Simulation summary

Calculations on W2CoRuCu3Ni (C2/m) with DFT (r2SCAN) yield an electronic DOS in a window of about ±0.4 eV centered on the Fermi energy of 0.801 states/eV per atom, a spin polarization ratio near the Fermi energy of 9.48 %, a VRH shear modulus G of 72.74 GPa, an E_VRH of 197.6 GPa, a highest spin moment of any atom of 1.731 Bohr magnetons and a Hill-averaged Poisson ratio of 0.358.